DFT results

Ni3PtGa2 (Cmmm) by r²SCAN => absorptive part of the interband relative permittivity at 3 eV 10, absorptive part of the interband relative permittivity at 5 eV 8.8
Ba₃WN₄ (Pnma) by r²SCAN => nearest-neighbour W–N distance 1.87 Å, nearest-neighbour Ba–N distance 2.59 Å